Simulation summary

Crystal & Symmetry & Functional & Result \\
\hline
Y2Ir4GeSi3 & P-4m2, No. 115 & r²SCAN & unit-cell edge length a 4.138 Å; unit cell dimension c 9.830 Å \\
BaMnF6 & R-3m, No. 166 & PBEsol & effective mass of electrons 4.27 m0 \\
In3P2As & Pmm2, No. 25 & HSE06 & calculated VBM–CBM gap 1.0 eV \\
Ba2SrCa & F-43m, No. 216 & SG4 & density of states within about 0.4 eV of the Fermi energy 1.404 states/eV per atom \\